{"formula": "GaAs", "xc": "DFT-r2SCAN", "bulk modulus B_0 [GPa]": 72, "measured": "bulk modulus = 76.9 GPa"}
{"formula": "TaCu26", "sg": "Fm-3m", "xc": "DFT-r2SCAN", "bulk modulus B_0 [GPa]": 164}